Calculated properties

[r²SCAN+rVV10] Y3TiO6 (P-62m), -1% biaxial strain in the (0001) plane: net magnetization = 0.09 μB/atom
[DFT-PBEsol] yavapaiite-type BaMoP2O8, -0.8% (001) biaxial strain: net magnetization = 0.17 μB/atom
[DFT-r2SCAN] Tl2NiAlF7 (Imma): net magnetization = 0.00 μB/atom
[DFT-r2SCAN] CdCoO2 (Pmc21), spins alternating (100) planes: net magnetization = 0.00 μB/atom
[r²SCAN+rVV10] Ba2LaNi3O7 (No. 47): net magnetization = 0.29 μB/atom
[DFT (LDA)] CaCu5-type LaCo5 (P6/mmm): net magnetization = 1.14 μB/atom [experiment: saturation moment per atom = 1.18 μB (CaCu5 type, 4.2 K)]
[DFT-PBE] HgMnTe2 (No. 47): net magnetization = 0.00 μB/atom
[DFT-PBEsol] VTa2NbO8 (No. 44): net magnetization = 0.25 μB/atom